Relaxed structures from a DFT study of Sb substituting for Si at the coincidence interface of C54 TiSi2(001) with two sheets of graphene

They can include metastable forms and reference structures, such as a clean host or a free molecule. Learned potentials proposed many of the starting structures, and made any amorphous part.

A periodic cell (SbSi63Ti32), relaxed in r2SCAN+rVV10:
96
Lattice="9.5415 0 0 4.7707 8.214 8.507 4.7707 -8.214 8.507" pbc="T T T"
Si 3.583 -0.722 2.122
Si 8.344 -0.722 2.12
Si 5.959 0.717 2.124
Si 10.733 0.717 2.127
Ti 8.348 2.042 2.127
Ti 3.576 2.051 2.126
Si 9.429 -2.721 4.141
Si 4.77 -2.781 4.248
Si 2.391 -1.316 4.241
Si 7.129 -1.315 4.244
Ti 9.533 0.007 4.249
Ti 4.764 0.005 4.254
Si 7.147 1.337 4.251
Si 11.924 1.337 4.255
Si 4.766 2.773 4.254
Si 9.532 2.771 4.254
Ti 7.152 4.107 4.262
Ti 11.922 4.105 4.261
Si 3.651 -4.895 6.359
Si 8.274 -4.895 6.397
Si 5.962 -3.383 6.379
Sb 10.732 -3.381 6.379
Ti 3.604 -2.032 6.387
Ti 8.319 -2.032 6.368
Si 5.962 -0.713 6.378
Si 10.733 -0.598 6.378
Si 3.584 0.739 6.383
Si 8.339 0.739 6.375
Ti 5.961 2.053 6.378
Ti 10.732 2.075 6.378
Si 3.581 3.39 6.378
Si 8.344 3.39 6.379
Si 5.961 4.824 6.38
Si 10.732 4.822 6.38
Ti 3.577 6.151 6.379
Ti 8.346 6.151 6.376
Si 9.534 -6.897 8.51
Si 14.307 -6.896 8.509
Si 7.124 -5.454 8.526
Si 11.93 -5.454 8.511
Ti 14.312 -4.108 8.514
Si 7.154 -2.781 8.509
Si 4.793 -1.315 8.514
Si 9.53 -1.316 8.518
Ti 7.16 0.005 8.506
Ti 11.933 0.007 8.511
Si 4.777 1.337 8.506
Si 9.541 1.337 8.502
Si 7.155 2.773 8.504
Si 11.931 2.771 8.504
Ti 4.772 4.107 8.498
Ti 9.544 4.105 8.499
Si 7.156 5.435 8.498
Si 11.918 5.447 8.493
Si 9.536 6.873 8.503
Si 14.308 6.872 8.505
Ti 7.15 8.207 8.509
Ti 11.921 8.21 8.505
Ti 9.503 -4.135 8.565
Si 12.037 -2.721 8.615
Si 10.741 -4.832 10.644
Si 15.5 -4.831 10.643
Ti 10.726 -2.059 10.643
Ti 15.504 -2.059 10.639
Si 8.341 -0.721 10.635
Si 13.122 -0.723 10.637
Si 5.964 0.716 10.634
Si 10.731 0.717 10.632
Ti 13.117 2.042 10.628
Ti 8.347 2.051 10.63
Si 5.955 3.382 10.619
Si 10.737 3.383 10.621
Si 8.358 4.83 10.611
Si 13.087 4.795 10.591
Ti 5.967 6.155 10.62
Ti 10.732 6.155 10.624
Si 8.335 -3.384 10.654
Si 13.149 -3.418 10.675
Si 9.569 2.76 12.74
Ti 7.192 4.079 12.702
Si 9.539 -2.779 12.766
Si 14.318 -2.767 12.77
Si 7.157 -1.341 12.763
Si 11.926 -1.342 12.761
Ti 9.544 -0.007 12.758
Ti 14.316 -0.004 12.762
Si 7.161 1.317 12.754
Si 11.929 1.319 12.754
Si 14.304 2.76 12.755
Ti 11.924 4.106 12.752
Si 10.733 -0.733 14.885
Si 15.504 -0.735 14.885
Si 8.35 0.697 14.886
Si 13.114 0.697 14.887
Ti 10.732 2.026 14.885
Ti 15.503 2.006 14.884

A periodic cell (C48SbSi41Ti21), relaxed in r2SCAN+rVV10 with the first 33 atoms held:
111
Lattice="7.103 4.1253 0 -7.1453 4.1253 0 0.7723 -0.3913 22.6461" pbc="T T T"
C 6.3 3.184 16.144
C 0.373 1.12 16.191
C 2.747 1.121 16.25
C -0.817 1.809 16.179
C 1.558 1.809 16.234
C 3.932 1.809 16.219
C -0.826 3.184 16.191
C 1.55 3.184 16.238
C 3.924 3.184 16.204
C -2.015 3.872 16.206
C 0.36 3.873 16.208
C 2.735 3.872 16.236
C 5.109 3.873 16.162
C 7.485 3.872 16.178
C -2.023 5.246 16.186
C 0.351 5.247 16.192
C 5.1 5.247 16.18
C -0.837 5.934 16.155
C 1.536 5.935 16.239
C 3.912 5.934 16.238
C 1.527 7.309 16.238
C -3.199 3.184 16.254
C -4.39 3.873 16.267
C 2.726 5.246 16.253
Ti 2.7 6.632 19.547
Si 2.602 1.173 19.602
Ti 0.351 2.51 19.553
Ti 5.094 2.506 19.554
Si -1.908 3.836 19.601
Si 2.838 3.839 19.601
Si 7.571 3.85 19.591
Si 0.211 5.307 19.597
Si 4.976 5.291 19.595
Ti 0.77 0.828 1.176
Si -1.575 2.207 1.177
Si 3.174 2.211 1.176
Si -4.033 3.572 1.171
Si 0.716 3.574 1.179
Si 5.472 3.569 1.18
Ti -1.627 4.953 1.177
Ti 3.122 4.955 1.178
Si 0.776 6.339 1.177
Si -0.449 1.497 3.294
Ti -2.805 2.886 3.282
Ti 1.946 2.896 3.292
Si -5.151 4.281 3.294
Si -0.406 4.287 3.3
Si 4.344 4.279 3.287
Si -2.854 5.611 3.292
Si 1.895 5.627 3.294
Ti -0.452 7.01 3.305
Si 1.915 1.503 5.399
Ti -0.443 2.886 5.407
Ti 4.327 2.885 5.393
Si -2.759 4.273 5.405
Si 1.947 4.309 5.43
Si 6.678 4.281 5.428
Si 4.279 5.599 5.411
Ti 1.919 7.016 5.42
Si -0.46 5.617 5.456
Si -3.884 2.312 7.481
Si 0.745 2.255 7.523
Si 3.051 3.404 7.46
Si -6.326 3.709 7.491
Ti -3.993 4.949 7.544
Si -1.703 6.25 7.501
Si -1.635 3.497 7.571
Ti 5.465 4.908 7.597
Ti 0.758 4.987 7.644
Si 3.12 4.902 9.307
Si -0.354 6.972 9.332
Si 0.681 3.463 9.62
Ti 0.746 0.971 9.69
Si -1.475 2.235 9.747
Si 3.228 2.261 9.721
Ti -1.645 4.883 9.683
Sb -4.134 3.669 10.013
Ti 5.051 3.982 10.765
C -2.026 6.606 12.729
C 3.925 3.173 12.84
C -0.827 4.542 12.779
C 6.303 4.547 12.797
C -2.024 5.223 12.794
C 0.364 5.237 12.847
C -0.831 7.294 12.772
C 0.391 1.111 12.909
C 0.373 2.484 12.912
C -0.82 3.172 12.877
C 3.917 4.549 12.919
C 5.105 5.24 12.871
C 0.361 6.607 12.897
C -2.005 2.492 12.964
C 2.741 2.48 12.977
C 1.557 3.172 12.959
C -3.195 4.548 13.043
C 1.547 4.55 12.956
C 2.727 5.24 13.044
C -3.187 3.174 13.12
C -5.577 4.548 13.079
C -4.389 5.239 13.089
C 1.53 7.292 13.102
C 2.723 6.607 13.159
Si 1.551 1.836 21.707
Si -0.86 3.166 21.706
Si 3.886 3.168 21.707
Ti -3.229 4.564 21.657
Ti 1.521 4.566 21.657
Ti 6.271 4.562 21.666
Si -0.845 5.96 21.706
Si 3.905 5.956 21.699
Si 1.489 7.297 21.698

A periodic cell (C48SbSi41Ti21), relaxed in r2SCAN+rVV10 with the first 33 atoms held:
111
Lattice="7.103 4.1253 0 -7.1453 4.1253 0 0.7723 -0.3913 22.6461" pbc="T T T"
C 6.3 3.184 16.144
C 0.373 1.12 16.191
C 2.747 1.121 16.25
C -0.817 1.809 16.179
C 1.558 1.809 16.234
C 3.932 1.809 16.219
C -0.826 3.184 16.191
C 1.55 3.184 16.238
C 3.924 3.184 16.204
C -2.015 3.872 16.206
C 0.36 3.873 16.208
C 2.735 3.872 16.236
C 5.109 3.873 16.162
C 7.485 3.872 16.178
C -2.023 5.246 16.186
C 0.351 5.247 16.192
C 5.1 5.247 16.18
C -0.837 5.934 16.155
C 1.536 5.935 16.239
C 3.912 5.934 16.238
C 1.527 7.309 16.238
C -3.199 3.184 16.254
C -4.39 3.873 16.267
C 2.726 5.246 16.253
Ti 2.7 6.632 19.547
Si 2.602 1.173 19.602
Ti 0.351 2.51 19.553
Ti 5.094 2.506 19.554
Si -1.908 3.836 19.601
Si 2.838 3.839 19.601
Si 7.571 3.85 19.591
Si 0.211 5.307 19.597
Si 4.976 5.291 19.595
Ti 0.772 0.831 1.177
Si -1.57 2.21 1.178
Si 3.178 2.21 1.17
Si -4.029 3.574 1.17
Si 0.719 3.579 1.174
Si 5.474 3.573 1.18
Ti -1.623 4.955 1.176
Ti 3.127 4.957 1.175
Si 0.779 6.34 1.175
Si -0.445 1.5 3.3
Ti -2.803 2.886 3.282
Ti 1.949 2.898 3.278
Si -5.147 4.287 3.291
Si -0.405 4.283 3.299
Si 4.348 4.285 3.29
Si -2.85 5.618 3.29
Si 1.898 5.624 3.29
Ti -0.447 7.013 3.3
Si 1.903 1.516 5.389
Ti -0.432 2.89 5.419
Ti 4.326 2.894 5.395
Si -2.756 4.275 5.393
Si 1.966 4.302 5.417
Si 6.696 4.281 5.428
Si -0.453 5.622 5.445
Si 4.278 5.609 5.423
Ti 1.925 7.013 5.406
Si 0.761 2.24 7.546
Si -3.911 2.371 7.513
Si 3.053 3.426 7.485
Si -6.302 3.677 7.494
Ti -4 4.966 7.502
Si -1.697 6.257 7.499
Si -1.643 3.494 7.566
Ti 5.488 4.902 7.582
Ti 0.763 4.98 7.596
Si 3.201 4.973 9.313
Si -0.314 6.912 9.341
Ti 0.791 0.906 9.697
Si 3.261 2.094 9.716
Si -1.629 2.188 9.732
Si -4.124 3.748 9.743
Ti -1.744 4.877 9.679
Sb 0.711 3.652 10.017
Ti 5.057 3.901 10.751
C 6.284 4.482 12.777
C 5.086 5.174 12.844
C -2.042 6.54 12.769
C -0.85 7.227 12.797
C 0.369 1.051 12.897
C 3.905 3.107 12.855
C -5.592 4.482 12.948
C 3.898 4.484 12.911
C -2.032 5.16 12.872
C -2.022 2.425 12.958
C 2.723 2.417 13.005
C -3.211 3.108 13.003
C -0.839 3.106 13.041
C -3.218 4.48 12.952
C -0.845 4.48 13.006
C -4.409 5.172 12.982
C 0.338 6.539 12.952
C 2.705 6.544 13.047
C 1.517 7.229 12.992
C 0.354 2.415 13.061
C 1.54 3.103 13.126
C 1.53 4.484 13.145
C 0.341 5.173 13.073
C 2.71 5.172 13.066
Si 1.552 1.839 21.706
Si -0.86 3.167 21.706
Si 3.89 3.17 21.705
Ti -3.227 4.565 21.654
Ti 1.522 4.568 21.656
Ti 6.272 4.565 21.666
Si -0.844 5.962 21.705
Si 3.908 5.96 21.698
Si 1.491 7.298 21.698

A periodic cell (C48SbSi41Ti21), relaxed in r2SCAN+rVV10 with the first 33 atoms held:
111
Lattice="7.103 4.1253 0 -7.1453 4.1253 0 0.7723 -0.3913 22.6461" pbc="T T T"
C 6.3 3.184 16.144
C 0.373 1.12 16.191
C 2.747 1.121 16.25
C -0.817 1.809 16.179
C 1.558 1.809 16.234
C 3.932 1.809 16.219
C -0.826 3.184 16.191
C 1.55 3.184 16.238
C 3.924 3.184 16.204
C -2.015 3.872 16.206
C 0.36 3.873 16.208
C 2.735 3.872 16.236
C 5.109 3.873 16.162
C 7.485 3.872 16.178
C -2.023 5.246 16.186
C 0.351 5.247 16.192
C 5.1 5.247 16.18
C -0.837 5.934 16.155
C 1.536 5.935 16.239
C 3.912 5.934 16.238
C 1.527 7.309 16.238
C -3.199 3.184 16.254
C -4.39 3.873 16.267
C 2.726 5.246 16.253
Ti 2.7 6.632 19.547
Si 2.602 1.173 19.602
Ti 0.351 2.51 19.553
Ti 5.094 2.506 19.554
Si -1.908 3.836 19.601
Si 2.838 3.839 19.601
Si 7.571 3.85 19.591
Si 0.211 5.307 19.597
Si 4.976 5.291 19.595
Ti 0.765 0.835 1.178
Si -1.577 2.212 1.182
Si 3.171 2.215 1.179
Si -4.037 3.578 1.173
Si 0.711 3.582 1.182
Si 5.469 3.574 1.185
Ti -1.631 4.958 1.182
Ti 3.119 4.96 1.18
Si 0.772 6.345 1.183
Si -0.454 1.506 3.305
Ti -2.808 2.892 3.285
Ti 1.942 2.907 3.291
Si -5.155 4.291 3.292
Si -0.409 4.293 3.309
Si 4.345 4.285 3.294
Si -2.858 5.625 3.3
Si 1.889 5.631 3.297
Ti -0.454 7.02 3.315
Si 1.905 1.518 5.39
Ti -0.446 2.892 5.427
Ti 4.315 2.901 5.416
Si -2.758 4.278 5.404
Si 1.953 4.32 5.442
Si 4.264 5.598 5.423
Ti 1.911 7.027 5.413
Si 6.677 4.288 5.452
Si -0.467 5.629 5.464
Si 0.774 2.249 7.538
Si -3.857 2.421 7.458
Si 3.037 3.426 7.509
Si -6.29 3.715 7.513
Ti -3.991 4.987 7.521
Si -1.708 6.265 7.526
Si -1.626 3.498 7.604
Ti 5.474 4.93 7.628
Ti 0.724 4.975 7.64
Si -0.309 6.938 9.336
Si 0.565 3.418 9.63
Sb 2.912 5.13 9.639
Ti 0.799 0.941 9.746
Ti -1.684 4.876 9.722
Si 3.236 2.128 9.77
Si -1.519 2.234 9.818
Si -4.093 3.857 9.798
Ti 5.126 3.915 10.806
C -1.899 5.129 12.748
C -1.904 6.514 12.717
C 0.514 1.02 12.849
C -0.703 4.449 12.79
C 6.423 4.453 12.769
C -0.71 7.2 12.753
C -1.883 2.399 12.949
C 0.496 2.391 12.915
C -0.697 3.079 12.89
C 4.049 3.08 12.874
C -3.076 4.451 12.948
C 0.486 5.141 12.881
C 5.228 5.144 12.891
C 0.483 6.512 12.87
C 2.864 2.387 12.986
C 1.679 3.078 13.008
C -5.452 4.453 12.977
C 1.668 4.455 13.033
C 4.043 4.453 12.986
C -4.267 5.143 13.011
C 1.655 7.2 13.023
C -3.068 3.082 13.053
C 2.85 5.145 13.107
C 2.845 6.517 13.121
Si 1.552 1.841 21.708
Si -0.859 3.171 21.708
Si 3.887 3.173 21.708
Ti -3.228 4.568 21.658
Ti 1.522 4.571 21.66
Ti 6.272 4.566 21.669
Si -0.844 5.964 21.709
Si 3.906 5.961 21.7
Si 1.489 7.301 21.7

A periodic cell (C48SbSi41Ti21), relaxed in r2SCAN+rVV10 with the first 33 atoms held:
111
Lattice="7.103 4.1253 0 -7.1453 4.1253 0 0.7723 -0.3913 22.6461" pbc="T T T"
C 6.3 3.184 16.144
C 0.373 1.12 16.191
C 2.747 1.121 16.25
C -0.817 1.809 16.179
C 1.558 1.809 16.234
C 3.932 1.809 16.219
C -0.826 3.184 16.191
C 1.55 3.184 16.238
C 3.924 3.184 16.204
C -2.015 3.872 16.206
C 0.36 3.873 16.208
C 2.735 3.872 16.236
C 5.109 3.873 16.162
C 7.485 3.872 16.178
C -2.023 5.246 16.186
C 0.351 5.247 16.192
C 5.1 5.247 16.18
C -0.837 5.934 16.155
C 1.536 5.935 16.239
C 3.912 5.934 16.238
C 1.527 7.309 16.238
C -3.199 3.184 16.254
C -4.39 3.873 16.267
C 2.726 5.246 16.253
Ti 2.7 6.632 19.547
Si 2.602 1.173 19.602
Ti 0.351 2.51 19.553
Ti 5.094 2.506 19.554
Si -1.908 3.836 19.601
Si 2.838 3.839 19.601
Si 7.571 3.85 19.591
Si 0.211 5.307 19.597
Si 4.976 5.291 19.595
Ti 0.779 0.827 1.176
Si -1.568 2.206 1.178
Si 3.184 2.208 1.176
Si -4.024 3.57 1.174
Si 0.723 3.575 1.179
Si 5.48 3.569 1.187
Ti -1.619 4.951 1.18
Ti 3.131 4.953 1.181
Si 0.785 6.338 1.181
Si -0.44 1.498 3.292
Ti -2.797 2.88 3.286
Ti 1.954 2.893 3.285
Si -5.144 4.274 3.295
Si -0.399 4.283 3.305
Si 4.351 4.278 3.3
Si -2.846 5.609 3.298
Si 1.903 5.621 3.301
Ti -0.444 7.003 3.312
Si 1.93 1.5 5.387
Ti -0.428 2.878 5.411
Ti 4.353 2.882 5.408
Si -2.738 4.271 5.403
Si 1.983 4.295 5.426
Si 6.69 4.291 5.414
Si 4.274 5.606 5.435
Ti 1.934 7.013 5.43
Si -0.444 5.607 5.466
Si 0.784 2.249 7.52
Si -3.904 2.36 7.549
Si 3.095 3.41 7.486
Si -6.341 3.726 7.485
Ti -3.989 4.957 7.514
Si -1.624 3.473 7.571
Ti 0.796 4.945 7.625
Ti 5.482 4.909 7.59
Si -1.653 6.254 7.559
Si 3.111 4.917 9.322
Si 0.655 3.432 9.619
Ti 0.87 0.977 9.7
Si 3.259 2.153 9.733
Ti -1.694 4.806 9.684
Si -1.524 2.182 9.763
Si -4.051 3.813 9.775
Sb 0.081 6.741 9.807
Ti 4.979 3.962 10.783
C 4.993 2.507 12.809
C 3.796 3.199 12.845
C 6.173 4.572 12.834
C 0.261 1.138 12.908
C -2.134 2.518 12.933
C 0.245 2.509 12.944
C -0.948 3.197 12.926
C 6.181 3.196 12.876
C -0.954 4.569 12.896
C 3.788 4.576 12.887
C -2.146 5.252 12.864
C 4.976 5.266 12.852
C 1.443 0.448 13.015
C 2.627 1.138 13.012
C 2.612 2.507 12.951
C -3.319 3.2 13.029
C 1.429 3.197 12.979
C -3.327 4.572 12.99
C 1.42 4.574 13.007
C 0.233 5.261 12.976
C 2.599 5.266 13.011
C 0.228 6.632 13.001
C 2.596 6.634 13.078
C 1.407 7.321 13.075
Si 1.553 1.836 21.707
Si -0.859 3.165 21.707
Si 3.888 3.168 21.708
Ti -3.227 4.563 21.657
Ti 1.522 4.565 21.658
Ti 6.272 4.561 21.669
Si -0.843 5.96 21.708
Si 3.907 5.955 21.7
Si 1.49 7.295 21.699

A periodic cell (C48SbSi41Ti21), relaxed in r2SCAN+rVV10 with the first 33 atoms held:
111
Lattice="7.103 4.1253 0 -7.1453 4.1253 0 0.7723 -0.3913 22.6461" pbc="T T T"
C 6.3 3.184 16.144
C 0.373 1.12 16.191
C 2.747 1.121 16.25
C -0.817 1.809 16.179
C 1.558 1.809 16.234
C 3.932 1.809 16.219
C -0.826 3.184 16.191
C 1.55 3.184 16.238
C 3.924 3.184 16.204
C -2.015 3.872 16.206
C 0.36 3.873 16.208
C 2.735 3.872 16.236
C 5.109 3.873 16.162
C 7.485 3.872 16.178
C -2.023 5.246 16.186
C 0.351 5.247 16.192
C 5.1 5.247 16.18
C -0.837 5.934 16.155
C 1.536 5.935 16.239
C 3.912 5.934 16.238
C 1.527 7.309 16.238
C -3.199 3.184 16.254
C -4.39 3.873 16.267
C 2.726 5.246 16.253
Ti 2.7 6.632 19.547
Si 2.602 1.173 19.602
Ti 0.351 2.51 19.553
Ti 5.094 2.506 19.554
Si -1.908 3.836 19.601
Si 2.838 3.839 19.601
Si 7.571 3.85 19.591
Si 0.211 5.307 19.597
Si 4.976 5.291 19.595
Ti 0.768 0.832 1.176
Si -1.578 2.21 1.18
Si 3.174 2.211 1.179
Si -4.035 3.574 1.171
Si 0.713 3.578 1.182
Si 5.476 3.569 1.182
Ti -1.629 4.954 1.183
Ti 3.12 4.957 1.178
Si 0.775 6.341 1.18
Si -0.449 1.509 3.294
Ti -2.806 2.894 3.283
Ti 1.946 2.904 3.293
Si -5.151 4.29 3.29
Si -0.406 4.291 3.311
Si 4.343 4.266 3.281
Si -2.855 5.617 3.304
Si 1.891 5.628 3.298
Ti -0.449 7.012 3.31
Si 1.913 1.51 5.393
Ti -0.44 2.887 5.424
Ti 4.319 2.895 5.415
Si -2.757 4.28 5.412
Si 1.96 4.312 5.445
Si 6.677 4.29 5.414
Si 4.314 5.578 5.369
Ti 1.906 7.032 5.41
Si -0.464 5.625 5.475
Si 3.058 3.406 7.521
Si -6.385 3.773 7.488
Ti -4.005 4.997 7.537
Si -1.699 6.286 7.544
Si 0.782 2.263 7.551
Si -1.533 3.561 7.585
Ti 5.505 4.91 7.605
Ti 0.735 4.965 7.673
Sb 3.15 6.418 7.716
Si -0.294 6.941 9.374
Si 2.898 4.623 9.592
Ti 0.787 0.942 9.74
Si 0.587 3.435 9.66
Ti -1.694 4.884 9.711
Si 3.238 2.139 9.769
Si -1.567 2.218 9.789
Si -4.109 3.922 9.946
Ti 5.057 3.937 10.791
C -1.984 6.567 12.747
C -0.785 4.503 12.81
C 6.344 4.508 12.785
C -1.98 5.184 12.8
C -0.791 7.255 12.774
C 0.433 1.073 12.88
C 0.415 2.445 12.926
C -0.778 3.132 12.899
C 3.967 3.133 12.873
C 3.96 4.509 12.949
C 0.405 5.197 12.878
C 5.147 5.2 12.877
C 0.402 6.567 12.884
C 2.783 2.441 12.995
C -1.964 2.453 12.955
C 1.598 3.133 12.995
C -5.533 4.508 13.019
C -3.156 4.507 13.002
C 1.588 4.51 12.999
C 1.574 7.254 13.043
C -3.148 3.135 13.072
C -4.348 5.198 13.054
C 2.769 5.201 13.063
C 2.764 6.57 13.115
Si 1.552 1.839 21.707
Si -0.86 3.168 21.707
Si 3.887 3.169 21.708
Ti -3.228 4.566 21.658
Ti 1.522 4.567 21.659
Ti 6.271 4.564 21.67
Si -0.845 5.959 21.707
Si 3.905 5.957 21.699
Si 1.49 7.298 21.699

A periodic cell (C48SbSi41Ti21), relaxed in r2SCAN+rVV10 with the first 33 atoms held:
111
Lattice="7.103 4.1253 0 -7.1453 4.1253 0 0.7723 -0.3913 22.6461" pbc="T T T"
C 6.3 3.184 16.144
C 0.373 1.12 16.191
C 2.747 1.121 16.25
C -0.817 1.809 16.179
C 1.558 1.809 16.234
C 3.932 1.809 16.219
C -0.826 3.184 16.191
C 1.55 3.184 16.238
C 3.924 3.184 16.204
C -2.015 3.872 16.206
C 0.36 3.873 16.208
C 2.735 3.872 16.236
C 5.109 3.873 16.162
C 7.485 3.872 16.178
C -2.023 5.246 16.186
C 0.351 5.247 16.192
C 5.1 5.247 16.18
C -0.837 5.934 16.155
C 1.536 5.935 16.239
C 3.912 5.934 16.238
C 1.527 7.309 16.238
C -3.199 3.184 16.254
C -4.39 3.873 16.267
C 2.726 5.246 16.253
Ti 2.7 6.632 19.547
Si 2.602 1.173 19.602
Ti 0.351 2.51 19.553
Ti 5.094 2.506 19.554
Si -1.908 3.836 19.601
Si 2.838 3.839 19.601
Si 7.571 3.85 19.591
Si 0.211 5.307 19.597
Si 4.976 5.291 19.595
Ti 0.775 0.832 1.18
Si -1.569 2.209 1.183
Si 3.179 2.212 1.179
Si -4.03 3.575 1.178
Si 0.722 3.577 1.181
Si 5.474 3.571 1.186
Ti -1.624 4.954 1.181
Ti 3.128 4.957 1.18
Si 0.776 6.344 1.179
Si -0.446 1.496 3.306
Ti -2.8 2.885 3.29
Ti 1.951 2.897 3.293
Si -5.148 4.288 3.302
Si -0.402 4.278 3.3
Si 4.353 4.284 3.3
Si -2.848 5.616 3.3
Si 1.901 5.642 3.287
Ti -0.448 7.015 3.313
Si 1.921 1.509 5.409
Ti -0.432 2.882 5.424
Ti 4.339 2.883 5.406
Si -2.752 4.27 5.408
Si 1.924 4.34 5.391
Si -0.434 5.611 5.44
Si 4.269 5.604 5.439
Ti 1.93 7.022 5.426
Si 6.699 4.278 5.453
Si 0.693 2.188 7.548
Si -3.899 2.377 7.542
Si -6.285 3.683 7.539
Ti -3.973 4.935 7.543
Si -1.611 6.175 7.483
Si -1.633 3.486 7.59
Ti 5.511 4.931 7.627
Sb 3.131 3.526 7.743
Ti 0.743 4.996 7.667
Si -0.353 6.946 9.358
Si 0.602 3.433 9.635
Ti -1.677 4.855 9.713
Si 3.058 5.388 9.682
Ti 0.772 0.938 9.763
Si -1.574 2.241 9.787
Si -4.112 3.735 9.786
Si 3.197 1.977 9.954
Ti 4.992 3.944 10.757
C 6.315 4.493 12.723
C -0.82 7.239 12.739
C 0.407 1.058 12.816
C -0.812 4.488 12.808
C -2.007 5.171 12.803
C 5.118 5.184 12.846
C -2.013 6.553 12.752
C -1.991 2.437 12.927
C 0.389 2.43 12.899
C -0.806 3.117 12.878
C 3.939 3.118 12.894
C 0.378 5.181 12.879
C 0.374 6.551 12.856
C 2.755 2.427 13.021
C 1.569 3.117 13.015
C -5.561 4.492 12.972
C -3.184 4.491 12.997
C 1.559 4.494 13.022
C 3.934 4.494 12.957
C -4.377 5.182 13.049
C 1.547 7.239 13.007
C -3.176 3.119 13.054
C 2.741 5.184 13.078
C 2.736 6.555 13.103
Si 1.552 1.838 21.708
Si -0.859 3.168 21.708
Si 3.888 3.17 21.708
Ti -3.227 4.565 21.66
Ti 1.523 4.568 21.66
Ti 6.272 4.564 21.67
Si -0.843 5.962 21.708
Si 3.907 5.959 21.701
Si 1.49 7.3 21.7

A periodic cell (C48SbSi41Ti21), relaxed in r2SCAN+rVV10 with the first 33 atoms held:
111
Lattice="7.103 4.1253 0 -7.1453 4.1253 0 0.7723 -0.3913 22.6461" pbc="T T T"
C 6.3 3.184 16.144
C 0.373 1.12 16.191
C 2.747 1.121 16.25
C -0.817 1.809 16.179
C 1.558 1.809 16.234
C 3.932 1.809 16.219
C -0.826 3.184 16.191
C 1.55 3.184 16.238
C 3.924 3.184 16.204
C -2.015 3.872 16.206
C 0.36 3.873 16.208
C 2.735 3.872 16.236
C 5.109 3.873 16.162
C 7.485 3.872 16.178
C -2.023 5.246 16.186
C 0.351 5.247 16.192
C 5.1 5.247 16.18
C -0.837 5.934 16.155
C 1.536 5.935 16.239
C 3.912 5.934 16.238
C 1.527 7.309 16.238
C -3.199 3.184 16.254
C -4.39 3.873 16.267
C 2.726 5.246 16.253
Ti 2.7 6.632 19.547
Si 2.602 1.173 19.602
Ti 0.351 2.51 19.553
Ti 5.094 2.506 19.554
Si -1.908 3.836 19.601
Si 2.838 3.839 19.601
Si 7.571 3.85 19.591
Si 0.211 5.307 19.597
Si 4.976 5.291 19.595
Ti 0.77 0.831 1.175
Si -1.57 2.209 1.185
Si 3.173 2.213 1.182
Si -4.02 3.57 1.171
Si 0.715 3.576 1.181
Si 5.472 3.571 1.193
Ti -1.626 4.956 1.181
Ti 3.124 4.957 1.188
Si 0.779 6.343 1.187
Si -0.445 1.494 3.303
Ti -2.797 2.888 3.293
Ti 1.947 2.909 3.294
Si -5.154 4.25 3.268
Si -0.398 4.297 3.301
Si 4.351 4.29 3.311
Si -2.848 5.629 3.298
Si 1.893 5.622 3.312
Ti -0.448 7.014 3.325
Si 1.995 1.451 5.308
Ti -0.47 2.898 5.398
Ti 4.334 2.895 5.422
Si -2.748 4.287 5.394
Si 4.264 5.612 5.449
Ti 1.927 7.018 5.434
Si 1.978 4.322 5.464
Si 6.7 4.277 5.464
Si -0.449 5.619 5.487
Ti -3.969 4.97 7.528
Sb 0.774 2.26 7.618
Si -3.93 2.351 7.569
Si -1.74 3.531 7.588
Si 3.204 3.488 7.554
Ti 5.46 4.91 7.633
Si -1.665 6.278 7.555
Si 0.81 7.712 7.574
Ti 0.761 5.02 7.712
Si 3.057 4.969 9.416
Si -0.302 6.929 9.439
Ti -1.701 4.872 9.739
Si 3.228 2.123 9.779
Si -1.602 2.232 9.79
Si -4.113 3.766 9.778
Ti 0.802 0.936 9.923
Si 0.603 3.558 9.856
Ti 5.018 3.94 10.781
C 6.266 4.511 12.747
C 0.358 1.08 12.793
C -2.051 5.19 12.824
C -2.058 6.572 12.77
C -0.867 7.258 12.78
C 0.341 2.45 12.914
C -2.038 2.456 12.937
C -0.853 3.136 12.924
C 3.892 3.138 12.878
C -5.605 4.511 12.901
C -0.858 4.508 12.871
C 3.886 4.514 12.945
C 0.329 5.201 12.941
C 5.071 5.203 12.858
C 0.325 6.569 12.895
C 2.709 2.446 12.983
C -3.225 3.139 13.024
C 1.524 3.136 13.015
C -3.232 4.51 12.961
C 1.514 4.513 13.045
C -4.423 5.202 12.979
C 1.502 7.258 12.977
C 2.695 5.204 13.065
C 2.69 6.575 13.069
Si 1.553 1.84 21.707
Si -0.858 3.168 21.708
Si 3.888 3.172 21.71
Ti -3.227 4.567 21.662
Ti 1.522 4.569 21.661
Ti 6.273 4.564 21.672
Si -0.842 5.964 21.71
Si 3.906 5.954 21.701
Si 1.489 7.297 21.701
